First-principles data

We ran DLPNO-CCSD(T)/CBS//B3LYP-D4 plus ωB97M-V/SMD solvation on the aqueous cleavage of the Si-Si bond of Si(SiH3)(PH2)(OH)-SiH3 (a cluster model of silicon with phosphorus) by water (3 further explicit waters, in pure water, associative path) (remark: this method missed its lab check; the change with temperature is unreliable) and found that its log10 of the Eyring rate per bond in s⁻¹ (80 °C, in pure water) is -6.7 and its log10 of the Eyring rate per bond in s⁻¹ (160 °C, in pure water) is -4.7.